First-principles data

Be1 Co2 Ti1 (Fm-3m, #225) was studied in DFT (r2SCAN), where its modulus of rigidity equals 127 GPa and its Young's modulus equals 317 GPa.

B2 Na1 Pd3 (P6/mmm, #191) was studied in DFT (r2SCAN), where its modulus of rigidity equals 62 GPa and its Young's modulus equals 165 GPa.

Within r2SCAN+U, B1 Cu1 O4 Si1 (I-4, #82) is found to have a modulus of rigidity of 67 GPa and a Young's modulus of 174 GPa.

Si2SbAs3 (Pbam) was studied in r2SCAN+rVV10, where its modulus of rigidity equals 19 GPa and its Young's modulus equals 45 GPa.

Within r2SCAN+rVV10, InTe-II is found to have a modulus of rigidity of 16 GPa and a Young's modulus of 42 GPa.

Within r2SCAN+rVV10, Zn4Ge3Se10 (I-42d) is found to have a modulus of rigidity of 23 GPa and a Young's modulus of 58 GPa.

Within r2SCAN+rVV10, In3 Mg1 Sb3 Te1 (R3m, #160) is found to have a modulus of rigidity of 18 GPa and a Young's modulus of 48 GPa.

Within DFT (r2SCAN), ordered Ge0.75Si0.25 (P-4m2, #115) is found to have a modulus of rigidity of 60 GPa and a Young's modulus of 142 GPa.